Simulation summary

At the r2SCAN+rVV10 level, CdGaSbS (Pmn21) (temperature: 300) shows a κL,c(300 K) from DFT (r2SCAN) + phonon BTE of 9.07 W/m·K.
According to r2SCAN meta-GGA, an Y₁₂Ni₆Pb(411) slab (Im3̄) has an electron work function of 3.0 eV.